With rev-vdW-DF2, we obtain for CH₃CO adsorbed on the W (110) facet a shortest C–W bond length between adsorbate and surface of 2.15 Å, a shortest O–W bond length between adsorbate and surface of 2.06 Å, a d_C–H of the adsorbed species of 1.10 Å, a C-C bond length of the adsorbed species of 1.51 Å and a d_C–O of the adsorbed species of 1.47 Å.